formula & system & method & net magnetic moment [μB/atom] \\
\hline
FeRh2Ge & (100) film, about 8 Å thick (on the ordered crystal's own axes) & HSE12 & 1.1 \\
CoNi2Al2 & (001) slab, ca. 7 Å thick, in the ordered crystal's own setting, outermost Ni sites occupied by Cu & PBEsol+SOC & 0.1 \\